DFT results

Crystal & Space group & Case & Functional & Remark & Result \\
\hline
SiC & #216 & In substituting for Si at an intrinsic stacking fault (ISF) on (111), charge -1, relative to its site in the bulk on the polar fault's lower-energy side & HSE06 on r2SCAN geometries (VASP) & not checked against measurements; uncertain by about 0.01 eV from the potential step across the fault & site energy (0.3 Å from the fault's middle towards the cation face, in hexagonal stacking) 0.038 eV; site energy (2.2 Å from the fault's middle towards the anion face, in hexagonal stacking) -0.048 eV \\
atomic phosphorus adsorbed on the Al–Rh-terminated (110) surface of RhAl & - & 1.3 P atoms/nm², most stable site & RPBE on rescaled rev-vdW-DF2 geometries & the same calculation in rev-vdW-DF2 missed its lab check on pure metals & adsorption energy (P taken from gaseous PH3 minus 3/2 H2, negative if exothermic) -0.43 eV \\